First-principles data

Task: estimate the PBEsol result for Hf5VAg4 in Cmmm (remark: doubtful: the cell and its end members may not have kept one structure).
Answer: mixing enthalpy with respect to I4/mmm V₃Ag₂ and I4/mmm Hf₃Ag₂ 22.43 meV per atom